{"formula": "Sn substituting on the W site at the (211) twin interface in C11b-type WSi2", "case": "substitutional at the most compressed W site, one solute per 0.85 nm²", "xc": "r²SCAN", "remark": "not checked against measurements", "solute binding energy relative to a substitutional site in bulk WSi2, negative if bound [eV]": -1.15}